Calculated properties

NaSr$_{2}$InBr$_{6}$ (space group R3) by r2SCAN+rVV10 -> effective mass of holes in the a–b plane 8.1 m_0, m*$_{h}$,∥c 2.9 m_0
Os$_{2}$OCl$_{8}$ (space group C2/m) by r2SCAN+rVV10 shifted to the HSE06 gap -> n$_{∞}$ 2.43, high-frequency dielectric constant ε$_{∞}$ 5.92, real part of the complex refractive index at 589 nm 3.13, double refraction at long wavelengths 0.319, optical birefringence at 589 nm 1.071, energy at which direct absorption first reaches 1 per micrometre 1.82 eV
Ra$_{2}$ScWO$_{6}$ (space group R$\bar{3}$m) by r2SCAN+U -> calculated band gap 0.84 eV
EuGaAl3 (space group I4mm) by r2SCAN -> electric field gradient V$_{zz}$ at Eu 3.75 ×10²¹ V/m², asymmetry parameter η of the Eu EFG tensor 0.00, magnitude of e²qQ/h at the Eu site 81.9 MHz, highest NQR transition frequency for Eu 24.6 MHz, electric field gradient V$_{zz}$ at Ga -0.46 ×10²¹ V/m², asymmetry parameter η of the Ga EFG tensor 0.00
CaNiVO(PO$_{4}$)$_{2}$ (space group Pnma) by HSE06 -> largest sphere-integrated Ni moment magnitude 1.72 μ_B, largest sphere-integrated V moment magnitude 0.77 μ_B
Sc$_{5}$Al (space group Cmmm) by r2SCAN -> Sc-3d N(E$_{F}$) per eV per Sc atom 0.56, Al-3p N(E$_{F}$) per eV per Al atom 0.15
CaP$_{15}$ (space group P$\bar{1}$) by r2SCAN+rVV10 -> second-order elastic constant C$_{24}$ 12.9 GPa, second-order elastic constant C$_{25}$ -5.3 GPa, second-order elastic constant C$_{26}$ 45.9 GPa, second-order elastic constant C$_{34}$ -2.2 GPa, second-order elastic constant C$_{35}$ 3.7 GPa, second-order elastic constant C$_{36}$ 2.8 GPa
Sr2Sn (space group Fm-3m) by r2SCAN -> E_above_hull 16 meV per atom, E$_{coh}$ 3.02 eV per atom, density ρ 3.80 g/cm3, formation energy with SOC -0.739 eV per atom [measured: Sr2Sn (NiSiTi type, Pnma): density = 4.29 g/cm³ (X-ray diffraction)]
LaEuAl$_{3}$O$_{7}$ (space group P2$_{1}$) by r2SCAN -> minimum Al–O interatomic distance 1.73 Å, minimum La–O interatomic distance 2.45 Å, minimum Eu–O interatomic distance 2.50 Å
RbKPtC2 (space group P3m1) by r2SCAN -> magnitude of e²qQ/h at the K site 3.78 MHz, highest NQR transition frequency for K 1.89 MHz
Na$_{3}$FeSe$_{3}$ (space group P2$_{1}$/c) by r2SCAN shifted to the HSE06 gap -> calculated blueshift of the absorption onset from the bandgap 0.01 eV, energy at which direct absorption first reaches 10 per micrometre 2.51 eV, direct absorption coefficient at 589 nm 0.00 per μm, ideal PCE at 0.5 μm absorber thickness (direct transitions only) 14.8 %
SrAl$_{2}$O(BO$_{3}$)$_{2}$ (space group R32) by r2SCAN -> Al 3p orbital occupancy per atom 0.7, mean energy of the filled aluminum 3p states measured from the valence band edge -3.32 eV, B 2p orbital occupancy per atom 1.0, mean energy of the filled boron 2p states measured from the valence band edge -4.51 eV, O 2p orbital occupancy per atom 5.1, mean energy of the filled oxygen 2p states measured from the valence band edge -2.59 eV
YSc$_{2}$Cu (space group Immm) by r2SCAN -> E$_{f}$ -0.07 eV per atom
C$_{23}$H$_{19}$N$_{3}$S$_{2}$ (space group C2) by r2SCAN+rVV10 shifted to the HSE06 gap -> n$_{∞}$ 1.86, high-frequency dielectric constant ε$_{∞}$ 3.46, real part of the complex refractive index at 589 nm 1.92, double refraction at long wavelengths 0.236, optical birefringence at 589 nm 0.277, reciprocal dispersive power 19
TiTa$_{3}$N$_{4}$ (space group Pm$\bar{3}$m) by r2SCAN -> unscreened plasma frequency 10.41 eV, v$_{F}$,rms 10.3 ×10⁵ m/s, product of resistivity and mean free path 4.77 ×10⁻¹⁶ Ω m²
Sc$_{4}$RuCu$_{2}$Al (space group R$\bar{3}$m) by r2SCAN -> magnitude of e²qQ/h at the Cu site 3.20 MHz, highest NQR transition frequency for Cu 1.60 MHz, electric field gradient V$_{zz}$ at Al -0.73 ×10²¹ V/m², asymmetry parameter η of the Al EFG tensor 0.00, magnitude of e²qQ/h at the Al site 2.58 MHz, highest NQR transition frequency for Al 0.774 MHz